Relaxed structures from a DFT study of these cases:
- an O vacancy with added NH near the interface of orthorhombic Hf0.5Zr0.5O2(100) on amorphous SiO2
- an O vacancy near the interface of orthorhombic Hf0.5Zr0.5O2(100) on amorphous SiO2

They can include metastable forms and reference structures, such as a clean host or a free molecule. Learned potentials proposed many of the starting structures, and made any amorphous part.

A periodic cell (HHf25NO173Si37Zr25, charge +6), relaxed in r2SCAN:
262
Lattice="11.3069 0 0 0.0483 11.343 0 0 0 25.8547" pbc="T T T"
O 11.158 10.285 0.018
O 6.712 1.046 0.114
O 2.812 6.008 0.081
O 9.278 1.837 0.234
O 4.905 7.673 0.162
O 7.23 8.827 0.221
O 0.292 6.743 0.258
O 2.431 10.927 0.344
O 4.836 4.075 0.397
Zr 2.429 1.829 0.892
Zr 9.093 4.073 0.866
Hf 1.052 4.941 0.854
Hf 3.529 9.278 0.966
Zr 11.271 8.582 1.1
Zr 4.614 5.85 1.164
Zr 6.816 10.682 1.211
Hf 5.918 2.74 1.305
Hf 8.207 7.373 1.325
Hf 10.452 0.592 1.39
O 8.786 10.709 1.728
O 4.252 1.559 1.762
O 10.896 3.664 1.805
O 6.558 6.168 1.815
O 1.832 8.434 1.848
O 7.692 3.296 2.402
O 2.032 3.395 2.411
O 5.325 10.093 2.394
O 0.924 1.075 2.468
O 8.88 5.583 2.546
O 9.899 7.904 2.496
O 3.249 5.58 2.61
O 4.158 7.921 2.599
O 6.511 1.004 2.719
O 11.036 10.207 2.667
O 0.703 6.102 2.914
O 7.479 8.634 2.95
O 5.304 3.939 3.023
O 9.788 1.588 3.116
O 3.003 10.71 3.056
Zr 0.265 2.829 3.549
Zr 2.411 7.314 3.517
Zr 4.602 0.496 3.559
Zr 7.04 5.085 3.559
Zr 9.252 9.674 3.635
Hf 3.429 4.054 3.928
Hf 10.288 6.285 3.928
Hf 5.631 8.585 3.886
Hf 1.243 10.871 3.942
Hf 7.957 1.789 3.971
O 5.812 6.513 4.444
O 3.469 1.954 4.465
O 10.325 4.214 4.516
O 1.24 8.771 4.484
O 8.108 11.079 4.54
O 9.582 8.071 5.012
O 5.064 10.327 5.029
O 0.504 1.273 5.09
O 7.323 3.532 5.06
O 2.755 5.793 5.075
O 1.655 3.551 5.182
O 8.442 5.82 5.178
O 3.933 8.074 5.223
O 6.18 1.275 5.307
O 10.692 10.373 5.283
O 4.684 4.221 5.7
O 0.142 6.487 5.719
O 6.963 8.802 5.658
O 9.169 1.976 5.836
O 2.428 11.052 5.761
Zr 2.313 1.793 6.209
Zr 9.119 4.074 6.205
Zr 4.593 6.324 6.165
Zr 0.089 8.602 6.187
Zr 6.873 10.863 6.216
Hf 8.132 7.414 6.492
Hf 3.65 9.652 6.54
Hf 10.395 0.584 6.591
Hf 5.897 2.867 6.572
Hf 1.378 5.12 6.553
O 6.429 6.242 7.108
O 1.927 8.494 7.104
O 4.173 1.703 7.155
O 10.932 3.942 7.219
O 8.686 10.833 7.247
O 3.152 5.644 7.641
O 9.88 7.986 7.625
O 5.409 10.201 7.661
O 0.821 1.135 7.756
O 2.029 3.376 7.816
O 7.672 3.423 7.76
O 8.807 5.677 7.808
O 4.285 7.96 7.845
O 11.101 10.201 7.871
O 6.579 1.118 7.966
O 7.517 8.524 8.321
O 5.315 3.941 8.378
O 0.762 6.256 8.372
O 3.051 10.757 8.408
O 9.778 1.677 8.717
Zr 4.747 0.596 8.82
Zr 6.958 5.245 8.841
Zr 2.499 7.446 8.781
Zr 9.262 9.695 8.834
Zr 0.195 2.902 8.871
Hf 3.484 4.078 9.12
Hf 10.182 6.437 9.1
Hf 5.713 8.635 9.203
Hf 1.232 10.89 9.197
Hf 7.843 2.019 9.327
O 5.624 6.557 9.714
O 1.339 8.849 9.726
O 3.552 1.961 9.797
O 10.511 4.439 9.962
O 2.762 5.805 10.174
O 9.592 8.146 10.195
O 5.109 10.409 10.301
O 8.371 11.302 10.322
O 1.708 3.489 10.385
O 7.229 3.765 10.442
O 8.422 5.991 10.386
O 10.778 10.36 10.408
O 0.557 1.29 10.528
O 6.13 1.42 10.559
O 3.874 8.148 10.613
O 7.048 9.009 10.859
O 11.3 6.656 11.03
O 4.545 4.211 11.052
Hf 10.035 0.682 11.321
O 9.005 2.346 11.261
O 2.516 11.061 11.274
Zr 2.493 1.76 11.424
Hf 1.164 5.144 11.364
Zr 0.137 8.63 11.391
Zr 4.439 6.29 11.46
Zr 6.609 10.937 11.515
Zr 9.018 4.385 11.557
Hf 8.23 7.635 11.802
Hf 5.957 3.059 12.099
O 6.379 6.443 12.134
Hf 3.49 9.43 12.168
O 10.998 4.051 12.463
O 1.739 8.684 12.48
O 9.769 8.738 12.737
O 4.02 1.556 12.776
O 2.313 6.064 12.766
O 8.854 5.984 13.022
O 6.484 1.2 13.114
O 5.049 10.542 13.086
O 9.977 11.251 13.123
O 2.044 3.428 13.236
O 7.531 3.958 13.193
O 4.53 7.672 13.211
O 7.172 8.465 13.401
N 1.336 0.808 13.526
O 4.823 3.819 13.6
Si 6.091 7.304 13.554
Si 5.056 0.705 13.752
Si 0.474 3.764 13.849
Si 9.981 9.838 13.96
Si 7.878 5.271 14.186
Si 3.415 3.76 14.336
Si 1.978 6.086 14.402
O 0.196 9.531 14.433
O 1.829 0.543 14.472
O 11.18 2.464 14.529
O 2.885 9.711 14.5
O 0.617 5.181 14.578
O 6.577 6.175 14.627
O 3.165 5.202 15.023
O 1.738 7.46 15.146
O 8.921 9.752 15.144
H 3.588 9.912 15.135
Si 1.511 9.038 15.227
O 4.816 0.839 15.345
O 3.027 2.594 15.385
O 8.769 5.035 15.492
O 0.089 0.384 16.037
Si 10.945 1.929 16.076
O 9.431 7.471 16.32
Si 4.191 2.014 16.38
O 9.385 1.987 16.377
O 5.149 3.303 16.559
Si 8.962 9.006 16.616
O 1.416 9.61 16.726
Si 9.376 5.907 16.767
O 0.536 2.874 17.013
O 10.8 5.245 17.133
Si 0.223 10.612 17.249
O 7.533 9.105 17.37
O 10.15 9.786 17.403
O 7.508 3.249 17.514
O 3.646 1.511 17.807
Si 8.751 2.323 17.848
Si 6.029 3.716 17.881
Si 11.161 3.949 18.054
O 8.542 5.748 18.104
O 6.026 5.284 18.276
O 0.457 0.177 18.539
O 8.371 0.93 18.532
O 9.865 3.178 18.657
Si 6.914 8.969 18.903
O 5.513 2.771 19.07
Si 7.3 5.934 19.103
O 5.3 9.034 19.133
O 0.859 4.33 19.22
Si 4.185 1.896 19.343
O 7.29 7.499 19.43
O 1.265 6.921 19.607
O 7.575 10.132 19.791
Si 8.398 0.129 19.942
O 0.551 9.411 19.865
Si 0.172 10.957 20.041
O 4.586 0.537 20.078
Si 1.213 5.459 20.303
O 3.241 2.724 20.374
O 9.931 11.08 20.367
O 7.495 5.111 20.47
Si 1.459 8.261 20.499
O 2.99 8.767 20.466
Si 4.593 8.802 20.598
O 2.671 5.195 20.92
O 0.955 0.422 21.131
O 7.859 1.129 21.06
O 5.098 4.374 21.198
O 5.118 7.444 21.311
Si 3.573 3.967 21.405
O 0.171 5.499 21.551
Si 4.65 0.174 21.668
Si 6.584 4.661 21.732
O 5.041 9.952 21.653
O 0.868 7.986 21.991
O 3.242 0.429 22.37
Si 7.188 1.723 22.37
O 7.198 3.326 22.372
Si 1.671 0.641 22.54
O 5.707 1.091 22.475
Si 0.355 6.619 22.713
Si 5.421 7.055 22.848
O 6.463 5.822 22.856
O 3.351 3.713 23.002
O 1.377 2.116 23.15
O 4.045 6.717 23.626
O 10.314 6.699 23.601
O 8.056 1.346 23.706
O 6.128 8.273 23.683
O 1.208 10.905 23.653
O 1.536 6.26 23.758
Si 2.504 2.857 24.069
Si 2.748 6.951 24.572
O 3.335 1.764 24.936
O 2.574 8.468 25.143
Si 7.909 1.863 25.199
Si 10.144 6.407 25.186
Si 5.858 8.697 25.186
Si 1.116 11.101 25.226
O 1.856 3.571 25.444
O 10.655 4.751 25.466
O 7.418 3.366 25.602
O 5.182 10.113 25.615
O 0.588 1.227 25.782
O 8.612 5.865 25.781
O 9.652 7.964 25.79

A periodic cell (HHf25NO173Si37Zr25, charge +4, net moment 2 μB), relaxed in r2SCAN:
262
Lattice="11.3069 0 0 0.0483 11.343 0 0 0 25.8547" pbc="T T T"
O 11.164 10.248 0.026
O 2.821 5.979 0.117
O 6.716 1.006 0.154
O 9.284 1.8 0.246
O 4.913 7.636 0.193
O 7.234 8.794 0.241
O 0.297 6.717 0.286
O 4.838 4.034 0.417
O 2.425 10.888 0.365
Zr 2.433 1.793 0.902
Zr 9.104 4.041 0.888
Hf 1.061 4.91 0.879
Hf 3.523 9.247 1
Zr 11.271 8.554 1.129
Zr 4.618 5.807 1.198
Hf 5.915 2.705 1.337
Zr 6.823 10.639 1.255
Hf 10.459 0.558 1.412
Hf 8.21 7.337 1.352
O 8.794 10.675 1.746
O 4.253 1.517 1.781
O 10.908 3.617 1.811
O 6.567 6.126 1.83
O 1.831 8.397 1.871
O 7.7 3.253 2.416
O 2.039 3.353 2.431
O 5.325 10.047 2.425
O 0.932 1.029 2.478
O 8.893 5.541 2.549
O 9.904 7.863 2.517
O 3.256 5.537 2.636
O 4.153 7.882 2.625
O 11.035 10.173 2.692
O 6.504 0.962 2.752
O 0.714 6.056 2.919
O 5.31 3.901 3.037
O 7.481 8.607 2.957
O 9.791 1.551 3.123
O 3.003 10.668 3.07
Zr 4.597 0.451 3.587
Zr 0.276 2.78 3.576
Zr 7.055 5.037 3.582
Zr 2.411 7.279 3.551
Zr 9.259 9.631 3.669
Hf 10.305 6.235 3.947
Hf 5.633 8.542 3.916
Hf 7.964 1.746 3.998
Hf 3.437 4.009 3.955
Hf 1.243 10.828 3.977
O 5.822 6.471 4.446
O 3.493 1.912 4.49
O 10.337 4.167 4.513
O 1.238 8.733 4.503
O 8.114 11.035 4.559
O 9.59 8.022 5.012
O 0.509 1.226 5.095
O 7.317 3.483 5.067
O 2.769 5.75 5.084
O 5.067 10.289 5.06
O 1.676 3.499 5.201
O 8.46 5.757 5.167
O 3.939 8.037 5.246
O 10.698 10.323 5.328
O 6.196 1.225 5.351
O 4.685 4.168 5.719
O 0.171 6.453 5.713
O 6.971 8.762 5.654
O 9.172 1.925 5.819
O 2.45 11.015 5.769
Zr 9.122 4.012 6.226
Zr 4.604 6.277 6.184
Zr 0.079 8.566 6.24
Zr 6.874 10.816 6.248
Zr 2.329 1.744 6.251
Hf 8.15 7.357 6.484
Hf 5.885 2.808 6.623
Hf 1.396 5.077 6.566
Hf 3.667 9.632 6.579
Hf 10.378 0.543 6.653
O 6.442 6.163 7.083
O 1.938 8.496 7.125
O 4.174 1.642 7.224
O 10.96 3.933 7.187
O 8.658 10.769 7.284
O 3.173 5.608 7.648
O 9.88 7.916 7.6
O 0.844 1.076 7.716
O 7.655 3.377 7.75
O 5.44 10.162 7.722
O 8.817 5.617 7.779
O 4.316 7.926 7.842
O 2.031 3.341 7.857
O 6.546 1.095 8.049
O 11.032 10.173 7.963
O 0.803 6.229 8.339
O 7.515 8.401 8.257
O 5.312 3.921 8.396
O 3.086 10.717 8.435
O 9.774 1.71 8.558
Zr 6.97 5.193 8.83
Zr 2.533 7.413 8.79
Zr 0.189 2.855 8.877
Zr 9.124 9.641 8.935
Zr 4.755 0.547 8.967
Hf 10.241 6.336 9.053
Hf 3.497 4.033 9.168
Hf 5.735 8.609 9.204
Hf 1.224 10.841 9.207
Hf 7.878 1.959 9.374
O 5.67 6.547 9.696
O 1.36 8.79 9.728
O 3.611 1.986 9.874
O 10.409 4.349 9.873
O 9.741 8.039 10.13
O 8.407 0.028 10.221
O 2.787 5.785 10.183
O 0.57 1.237 10.349
O 8.431 5.955 10.34
O 5.258 10.294 10.444
O 1.702 3.473 10.46
O 7.244 3.715 10.462
O 3.904 8.14 10.575
O 7.438 9.132 10.582
O 10.824 10.299 10.564
O 6.203 1.339 10.69
O 0.085 6.534 11.042
O 4.596 4.274 11.057
O 2.605 11.075 11.114
O 9.087 2.306 11.248
Zr 0.209 8.545 11.413
Hf 10.106 0.634 11.463
Zr 2.422 1.711 11.485
Zr 9.046 4.346 11.53
Hf 1.319 5.123 11.516
Zr 4.469 6.328 11.475
Hf 8.311 7.607 11.634
Zr 6.847 10.87 11.674
O 6.429 6.647 12.077
Hf 3.566 9.549 12.108
Hf 5.923 3.078 12.15
O 10.984 4.015 12.426
O 1.823 8.74 12.449
O 4.082 1.713 12.741
O 2.579 6.191 12.728
O 9.809 8.504 12.726
O 8.905 6.007 12.95
O 9.153 10.952 12.917
N 0.281 0.847 13.006
O 7.129 8.828 13.063
O 5.071 10.665 13.08
O 7.461 4.09 13.198
O 4.584 7.862 13.192
O 6.51 1.323 13.253
O 2.016 3.653 13.258
O 1.437 0.968 13.399
Si 6.162 7.593 13.438
O 4.774 4.016 13.617
Si 5.047 0.811 13.751
Si 9.728 9.716 13.847
Si 0.431 3.948 13.855
Si 7.894 5.42 14.128
O 0.588 5.516 14.248
O 11.324 9.723 14.247
Si 2.039 6.306 14.31
O 2.747 10.071 14.32
Si 3.373 3.921 14.367
O 6.744 6.541 14.54
O 11.129 2.845 14.758
O 1.76 7.718 14.938
Si 1.417 9.291 14.976
H 3.278 10.524 14.992
O 3.053 5.343 15.098
O 8.796 9.523 15.123
O 4.709 0.9 15.337
O 2.989 2.736 15.39
O 8.722 5.148 15.476
O 0.21 0.498 15.952
Si 11.027 2.008 16.145
Si 4.125 2.092 16.36
O 9.462 1.95 16.479
O 9.572 7.468 16.475
O 1.344 9.665 16.543
O 5.141 3.34 16.562
Si 8.992 8.977 16.652
Si 9.397 5.889 16.792
O 10.787 5.123 17.099
Si 0.235 10.705 17.13
O 0.596 2.806 17.229
O 10.122 9.937 17.306
O 7.573 9.048 17.43
O 7.521 3.257 17.482
O 3.613 1.579 17.801
Si 8.744 2.319 17.884
Si 6.044 3.716 17.871
Si 11.142 3.913 18.146
O 8.576 5.724 18.141
O 6.053 5.281 18.29
O 0.521 0.147 18.491
O 8.257 0.959 18.571
O 9.823 3.173 18.751
Si 6.937 8.931 18.949
O 5.527 2.774 19.066
Si 7.327 5.908 19.131
O 5.32 8.997 19.162
Si 4.183 1.915 19.329
O 0.808 4.363 19.308
O 7.313 7.466 19.494
O 1.293 6.931 19.663
O 7.587 10.106 19.832
Si 8.383 0.124 19.95
O 0.54 9.4 19.886
Si 0.191 10.957 19.989
O 4.575 0.544 20.055
O 9.946 11.111 20.276
O 3.252 2.734 20.381
Si 1.217 5.479 20.372
O 7.51 5.069 20.49
Si 1.467 8.281 20.541
O 2.995 8.798 20.497
Si 4.6 8.799 20.625
O 2.672 5.186 20.977
O 0.937 0.417 21.118
O 7.881 1.078 21.123
O 5.105 4.364 21.226
Si 3.58 3.953 21.44
O 5.101 7.441 21.351
Si 4.637 0.182 21.647
O 0.169 5.53 21.608
O 5.069 9.968 21.648
Si 6.594 4.643 21.755
O 0.883 8.01 22.037
O 3.221 0.403 22.339
Si 7.178 1.705 22.399
O 7.209 3.309 22.396
Si 1.654 0.631 22.533
O 5.677 1.116 22.458
Si 0.368 6.646 22.768
O 6.482 5.817 22.865
Si 5.419 7.036 22.882
O 3.368 3.671 23.03
O 1.374 2.108 23.14
O 10.322 6.713 23.643
O 8.022 1.31 23.739
O 4.059 6.667 23.665
O 6.117 8.259 23.711
O 1.202 10.898 23.656
O 1.551 6.262 23.793
Si 2.502 2.818 24.092
Si 2.768 6.93 24.621
O 3.306 1.7 24.939
Si 7.904 1.827 25.236
Si 10.15 6.386 25.225
O 2.601 8.454 25.16
Si 5.856 8.669 25.223
Si 1.12 11.072 25.237
O 1.863 3.541 25.461
O 10.66 4.729 25.483
O 7.418 3.332 25.625
O 5.185 10.085 25.651
O 0.584 1.195 25.793
O 8.614 5.835 25.795
O 9.65 7.939 25.823

A periodic cell (HHf25NO173Si37Zr25, charge +5, net moment 1 μB), relaxed in r2SCAN:
262
Lattice="11.3069 0 0 0.0483 11.343 0 0 0 25.8547" pbc="T T T"
O 11.154 10.278 0.022
O 6.711 1.035 0.124
O 2.815 6 0.102
O 9.278 1.825 0.234
O 4.909 7.658 0.166
O 7.23 8.82 0.227
O 0.289 6.737 0.269
O 4.838 4.061 0.401
O 2.422 10.909 0.355
Hf 1.054 4.929 0.848
Zr 2.438 1.82 0.885
Zr 9.096 4.067 0.868
Hf 3.516 9.255 0.95
Zr 11.266 8.576 1.108
Zr 4.614 5.834 1.172
Zr 6.816 10.672 1.225
Hf 5.921 2.732 1.315
Hf 8.209 7.367 1.333
Hf 10.454 0.587 1.399
O 8.786 10.703 1.736
O 4.256 1.551 1.769
O 10.898 3.655 1.804
O 6.56 6.161 1.819
O 1.827 8.427 1.855
O 7.697 3.292 2.404
O 2.036 3.393 2.413
O 5.329 10.091 2.41
O 0.925 1.069 2.474
O 8.884 5.578 2.546
O 9.899 7.898 2.504
O 3.263 5.578 2.628
O 4.155 7.923 2.602
O 6.513 0.999 2.728
O 11.034 10.203 2.678
O 0.709 6.095 2.92
O 5.308 3.932 3.028
O 7.48 8.63 2.954
O 9.789 1.584 3.117
O 3.002 10.712 3.077
Zr 2.412 7.312 3.524
Zr 4.6 0.491 3.568
Zr 0.272 2.823 3.552
Zr 7.044 5.08 3.564
Zr 9.253 9.668 3.647
Hf 3.432 4.048 3.937
Hf 10.294 6.277 3.932
Hf 5.629 8.584 3.894
Hf 7.96 1.785 3.977
Hf 1.242 10.869 3.957
O 5.815 6.51 4.445
O 3.476 1.952 4.474
O 10.327 4.208 4.511
O 1.239 8.767 4.492
O 8.112 11.074 4.548
O 9.586 8.066 5.015
O 5.067 10.326 5.043
O 0.504 1.271 5.095
O 7.322 3.528 5.061
O 2.76 5.792 5.082
O 1.662 3.546 5.186
O 8.447 5.812 5.175
O 3.935 8.075 5.23
O 6.188 1.27 5.32
O 10.695 10.367 5.307
O 4.687 4.217 5.707
O 0.148 6.486 5.719
O 6.966 8.799 5.66
O 9.169 1.97 5.827
O 2.432 11.05 5.771
Zr 2.316 1.788 6.221
Zr 9.122 4.067 6.207
Zr 4.598 6.322 6.169
Zr 0.088 8.6 6.203
Zr 6.877 10.859 6.228
Hf 8.141 7.41 6.493
Hf 10.39 0.589 6.617
Hf 5.898 2.861 6.584
Hf 1.384 5.118 6.556
Hf 3.657 9.657 6.553
O 6.434 6.232 7.104
O 1.931 8.505 7.113
O 4.179 1.693 7.166
O 10.945 3.947 7.197
O 8.681 10.819 7.265
O 3.16 5.645 7.646
O 9.886 7.977 7.624
O 0.835 1.126 7.745
O 5.42 10.2 7.68
O 2.03 3.378 7.828
O 7.669 3.422 7.756
O 8.812 5.673 7.798
O 4.295 7.961 7.846
O 11.081 10.206 7.917
O 6.578 1.12 7.987
O 7.526 8.502 8.308
O 5.315 3.945 8.383
O 0.775 6.256 8.362
O 3.063 10.755 8.421
O 9.777 1.696 8.63
Zr 6.964 5.242 8.839
Zr 2.509 7.448 8.783
Zr 4.748 0.6 8.852
Zr 0.19 2.9 8.87
Zr 9.245 9.685 8.864
Hf 3.489 4.083 9.13
Hf 10.203 6.404 9.091
Hf 5.725 8.642 9.204
Hf 1.238 10.893 9.217
Hf 7.869 2.012 9.332
O 5.642 6.567 9.71
O 1.346 8.836 9.734
O 3.562 1.983 9.801
O 10.436 4.404 9.903
O 2.77 5.818 10.185
O 9.647 8.114 10.184
O 5.141 10.4 10.337
O 8.421 11.335 10.309
O 1.703 3.513 10.407
O 7.235 3.754 10.446
O 8.419 5.993 10.376
O 0.555 1.297 10.456
O 10.806 10.348 10.484
O 6.153 1.407 10.582
O 3.895 8.161 10.605
O 7.15 9.057 10.791
O 4.554 4.239 11.054
O 0.03 6.596 11.053
O 9.043 2.334 11.24
O 2.533 11.078 11.22
Hf 10.062 0.666 11.389
Zr 2.469 1.784 11.437
Zr 0.163 8.592 11.406
Zr 9.028 4.379 11.539
Hf 1.252 5.147 11.459
Zr 4.454 6.319 11.471
Zr 6.659 10.947 11.543
Hf 8.254 7.635 11.764
Hf 5.939 3.075 12.112
O 6.399 6.499 12.126
Hf 3.512 9.476 12.151
O 10.993 4.019 12.427
O 1.773 8.691 12.474
O 9.79 8.671 12.739
O 4.04 1.616 12.755
O 2.46 6.119 12.769
O 8.87 5.989 13.007
N 1.11 0.751 13.145
O 6.487 1.24 13.141
O 5.057 10.588 13.075
O 9.702 11.19 13.123
O 2.035 3.516 13.222
O 7.508 3.991 13.187
O 4.561 7.741 13.205
O 7.183 8.556 13.329
Si 6.12 7.385 13.533
O 4.804 3.889 13.606
Si 5.047 0.745 13.746
Si 0.452 3.812 13.838
Si 9.913 9.797 13.953
O 1.643 0.527 14.127
Si 7.879 5.304 14.168
Si 3.399 3.803 14.346
O 0.603 5.302 14.431
Si 2.013 6.156 14.384
O 0.159 9.569 14.383
O 2.882 9.782 14.446
O 11.156 2.563 14.575
O 6.617 6.265 14.611
O 3.119 5.224 15.075
O 1.756 7.536 15.101
H 3.52 10.114 15.096
Si 1.505 9.118 15.159
O 8.896 9.668 15.167
O 4.788 0.858 15.339
O 3.009 2.623 15.371
O 8.747 5.041 15.486
O 0.052 0.394 16.019
Si 10.949 1.94 16.084
Si 4.156 2.033 16.369
O 9.387 2.018 16.392
O 9.471 7.439 16.364
O 5.133 3.309 16.565
Si 8.983 8.967 16.648
O 1.415 9.647 16.673
Si 9.379 5.872 16.774
O 0.55 2.827 17.071
O 10.796 5.177 17.11
Si 0.219 10.632 17.219
O 7.552 9.061 17.4
O 10.162 9.779 17.41
O 7.497 3.242 17.53
O 3.621 1.525 17.801
Si 8.743 2.317 17.858
Si 6.018 3.71 17.887
Si 11.156 3.911 18.078
O 8.554 5.719 18.12
O 6.029 5.278 18.288
O 0.473 0.16 18.532
O 8.35 0.92 18.531
O 9.852 3.159 18.692
Si 6.926 8.939 18.926
O 5.497 2.764 19.074
Si 7.31 5.91 19.117
O 5.311 9 19.143
O 0.841 4.326 19.243
Si 4.167 1.89 19.337
O 7.308 7.473 19.463
O 1.26 6.912 19.624
O 7.575 10.116 19.806
Si 8.393 0.119 19.94
O 0.547 9.4 19.888
Si 0.175 10.949 20.032
O 4.566 0.525 20.064
Si 1.207 5.452 20.323
O 9.932 11.078 20.349
O 3.233 2.716 20.38
O 7.499 5.08 20.48
Si 1.461 8.252 20.514
O 2.992 8.755 20.465
Si 4.594 8.783 20.604
O 2.666 5.183 20.934
O 0.942 0.421 21.13
O 7.86 1.114 21.066
O 5.094 4.365 21.203
O 5.113 7.429 21.326
Si 3.57 3.955 21.416
O 0.167 5.494 21.572
O 5.044 9.943 21.645
Si 4.636 0.163 21.655
Si 6.579 4.644 21.741
O 0.886 7.974 22.011
O 3.229 0.404 22.358
Si 7.178 1.706 22.373
O 7.189 3.308 22.383
Si 1.662 0.637 22.539
O 5.694 1.081 22.461
Si 0.362 6.612 22.735
O 6.466 5.808 22.862
Si 5.417 7.038 22.862
O 3.362 3.693 23.012
O 1.376 2.115 23.14
O 4.047 6.691 23.641
O 10.318 6.703 23.615
O 8.04 1.325 23.712
O 6.125 8.26 23.691
O 1.197 10.905 23.657
O 1.539 6.24 23.779
Si 2.505 2.839 24.076
Si 2.752 6.935 24.591
O 3.315 1.731 24.934
O 2.581 8.461 25.135
Si 7.906 1.85 25.206
Si 10.144 6.405 25.2
Si 5.859 8.687 25.195
Si 1.113 11.095 25.232
O 1.859 3.562 25.445
O 10.652 4.746 25.466
O 7.42 3.355 25.603
O 5.182 10.102 25.623
O 0.585 1.22 25.789
O 8.609 5.861 25.785
O 9.648 7.961 25.799
